DFT results

When O_S in silver thiophosphate in Pmn21 (2a (0, 0.81, 0.16), allowed μ_i giving the lowest defect ΔH_f) is calculated with r2SCAN with HSE06 band edges, the E_form at the VBM (q = 0) is 0.49 eV, the E_form at the VBM (q = -1) is 2.97 eV and the E_form at the VBM (q = -2) is 4.31 eV.
When Li_Sr in strontium orthogermanate in Pna21 (4a (0.2, 0.71, 0.14), allowed μ_i giving the lowest defect ΔH_f) is calculated with r2SCAN with HSE06 band edges, the E_form at the VBM (q = +1) is 1.66 eV, the E_form at the VBM (q = 0) is 3.29 eV and the E_form at the VBM (q = -1) is 3.37 eV.
When v_Hg in CdHg3S4 in Pmn21 (2a (0, 0.17, 0), allowed μ_i giving the lowest defect ΔH_f) is calculated with r2SCAN+rVV10 with HSE06 band edges (remark: further charges may be stable), the E_form at the VBM (q = +4) is 0.50 eV, the E_form at the VBM (q = +3) is 0.70 eV, the E_form at the VBM (q = +2) is 0.62 eV, the E_form at the VBM (q = +1) is 1.32 eV, the E_form at the VBM (q = 0) is 1.57 eV and the E_form at the VBM (q = -2) is 2.79 eV.
We ran r2SCAN with HSE06 band edges on Ga_In in GaInZn3O6 in R3m (at the chemical potential limit most favorable to the defect) and found that its E_form at the VBM (q = 0) is 0.47 eV.